First-principles data

compound; space group; system; functional; remark; result; measured
La-Y-Mn-Sn compound La2YMn4Sn4; Immm, No. 71; -; PBEsol+DMFT; not the ground state; "maximum dynamically screened moment of a d shell in the paramagnetic state 3.500 μ_B; largest instantaneous d-electron local moment 3.646 μ_B"; -
SnSSe; Ima2, No. 46; -; optB88-vdW; doubtful; hole effective mass mh* harmonically averaged over directions 0.593 m_e; -
barium nickel indium oxide (BaNi4InO7); F-43m, No. 216; parallel (FM) spin order; optPBE-vdW; -; volume 13.2 Å³ per atom; -
Al2In4Sb3As3; P-4m2, No. 115; -; HSE; -; "energy at which optical absorption first reaches 10 per micrometre 1.968 eV; reflectivity R(λ = 589 nm) 36.27 %; refractive index at 589 nm 3.915; refractive index at 193 nm 1.024; extinction coefficient at 193 nm 2.448"; -
SrSi4O9; P-6c2; -; rigid-ion Morse (force field); -; lowest zone-centre optic mode frequency (negative when imaginary) 77.09 cm^-1; -
sodium silver cobalt oxide (NaAgCo2O3); C2/c, No. 15; -; r²SCAN; -; largest atomic spin magnetic moment 2.500 μ_B; -
rutile (titanium(IV) oxide); -; -; evGW0@r²SCAN; -; calculated lowest direct bandgap 3.538 eV; smallest direct gap = 3.2 eV (rutile)
Cr3Nb3C2N4; P3m1, No. 156; -; MS-B86bl; -; volume 10.0 Å³ per atom; -
magnesium lithium aluminum telluride (Mg2LiAlTe4); I-42m, No. 121; -; SevenNet-0 (machine-learned potential); -; formation energy per atom -0.82 eV atom⁻¹; -
AgCuBrI; P3m1; -; HSE; -; "calculated lowest direct bandgap 2.122 eV; hole effective mass mh* harmonically averaged over directions 0.604 m_e"; -
Zn2MnSrBaAs2O2; I4mm, No. 107; (001) in-plane biaxial strain of +1%; BEEF-vdW; -; magnetic moment 0.54 μB/atom; -
YNiCuZn; R3m; +1% uniaxial strain along [11-20]; r²SCAN; -; calculated band gap 0.00 eV; -